Simulation summary

At the r2SCAN+rVV10 level, HfO2 (Pca2₁) ((101) film at 0% biaxial strain) shows a mean Bader charge on Hf atoms of 2.73 e and a mean Bader charge on O atoms of -1.37 e.
At the r2SCAN level, HfC (hafnium carbide) [No. 225] shows an average Bader charge of Hf of 2.00 e and an average Bader charge of C of -2.00 e.
According to r2SCAN+rVV10, Hf0.5Zr0.5O2 (Pca2₁) ((001) film at 0% biaxial strain, one quasi-random Hf16Zr16O64 cell) has a mean Bader charge on Hf atoms of 2.73 e, a mean Bader charge on Zr atoms of 2.69 e and a mean Bader charge on O atoms of -1.36 e.
According to r2SCAN+rVV10, antipolar Pbca-Hf0.75Zr0.25O2 with 4.69% O-site vacancies that are not charge-compensated (stress-free, one quasi-random Hf24Zr8O61 cell) has a mean Bader charge on Hf atoms of 2.70 e, a mean Bader charge on Zr atoms of 2.31 e and a mean Bader charge on O atoms of -1.36 e.